crystal & symmetry & system & method & remark & result \\
\hline
BiCuOSe & P4/nmm & Se vacancy & hybrid DFT (HSE06) & further charges may be stable & E(+2/0) - E$_{VBM}$ 0.74 eV; E$_{CBM}$ - E(+2/0) 0.39 eV \\
gamma-Ge$_3$N$_4$ & No. 227 & sulfur on the nitrogen site, chemical potentials set by the host's decomposition products & r2SCAN with HSE06 band edges & further charges may be stable & formation energy E$_f$ of the defect with charge +1 for a Fermi level at the top of the valence band 0.78 eV \\
MgHfN$_2$ & No. 141 & niobium on the hafnium site, defect formation energy minimized over growth conditions & r2SCAN with HSE06 band edges & further charges may be stable & defect formation energy at mid-gap -0.33 eV \\
CaAu2ZnAl & I-4m2 & - & DFT (r2SCAN) & - & V$_{zz}$ at the Au nucleus -14.1 ×10²¹ V/m²; (V$_{xx}$ − V$_{yy}$)/V$_{zz}$ at the Au site 0.51 \\